Se2S (No. 5)
functional: r²SCAN and r²SCAN+rVV10
ε_∞: 8.18
ionic permittivity: 0.70
n: 2.86
optical anisotropy Δn: 0.852
optical reflectivity at photon energies below E_g: 0.232
electronic polarizability volume: 13.2 Å³ per formula unit

Sr4TiRuO8 (No. 65)
functional: hybrid DFT (HSE06)
ε_∞: 4.54
n: 2.13
optical anisotropy Δn: 0.045
optical reflectivity at photon energies below E_g: 0.131
electronic polarizability volume: 24.8 Å³ per formula unit

Te2O3F2 (P-1)
functional: hybrid DFT (HSE06)
ε_∞: 3.84
n: 1.96
optical anisotropy Δn: 0.148
optical reflectivity at photon energies below E_g: 0.105
electronic polarizability volume: 11.5 Å³ per formula unit

scheelite LuNbO4 (I41/a)
functional: hybrid DFT (HSE06)
ε_∞: 4.28
n: 2.07
optical anisotropy Δn: 0.065
optical reflectivity at photon energies below E_g: 0.121
electronic polarizability volume: 8.89 Å³ per formula unit

SrSn3Se4 (Pm)
functional: r²SCAN and r²SCAN+rVV10
ε_∞: 13.3
ionic permittivity: 21.8
n: 3.65
optical anisotropy Δn: 0.507
optical reflectivity at photon energies below E_g: 0.325
electronic polarizability volume: 42.6 Å³ per formula unit

La3NbO7 (C2221)
functional: DFT (r2SCAN)
remark: has imaginary modes
ε_∞: 4.59
n: 2.14
optical anisotropy Δn: 0.019
optical reflectivity at photon energies below E_g: 0.132
electronic polarizability volume: 21.9 Å³ per formula unit
highest longitudinal-optic (LO) polar mode frequency: 785 cm^-1

spinel cobalt chromite (No. 227)
functional: hybrid DFT (HSE06)
ε_∞: 4.70
n: 2.17
optical anisotropy Δn: 0.000
optical reflectivity at photon energies below E_g: 0.136
electronic polarizability volume: 9.59 Å³ per formula unit

Ba3Pb2(BO3)3Br (C2221)
functional: hybrid DFT (HSE06)
ε_∞: 3.55
n: 1.88
optical anisotropy Δn: 0.012
optical reflectivity at photon energies below E_g: 0.094
electronic polarizability volume: 33.4 Å³ per formula unit